{"compound": "K₂CaCuF₆", "space_group": "P4/mmm", "method": "r²SCAN", "formation enthalpy [eV per atom]": -3.02}
{"compound": "Fe₃CrO₆", "space_group": "R3", "method": "r²SCAN", "maximum local magnetic moment [μ_B]": 3.75, "magnetisation μ0M [T]": 0.24, "E(lowest non-FM order) − E(FM) [meV per magnetic atom]": -300}